TASK run on interstitial oxygen close to the interface of o-HfO2(100) with amorphous SiO2, site in a-SiO2 at 1.2 Å from interface no. 1, bound to 2 O in the +2 state and to 1 Hf plus 1 Si in the -2 state (remark: one site in one model; a metastable level in HSE06; not converged with the cell's size; the same calculation in HSE06 missed its lab check) finished: trap level E_t(-1/-2) referenced to E_V of orthorhombic HfO2 = 2.16 eV
hybrid DFT (HSE06) run on O vacancy near the interface of orthorhombic HfO2(100) on amorphous Al2O3, 1.9 Å from interface 2 in a-Al2O3, coordinated by 3 Al (remark: one site in one model; a metastable level; not converged with the cell's size; this method missed its lab check) finished: trap level E_t(+1/0) referenced to E_V of orthorhombic HfO2 = 3.00 eV, E_CBM(orthorhombic HfO2) − ε(+1/0) = 3.03 eV, trap energy E_T − E_V for the +1/0 transition, with respect to the a-Al2O3 valence band = 2.56 eV, E_c − E(+1/0), amorphous Al2O3 = 2.88 eV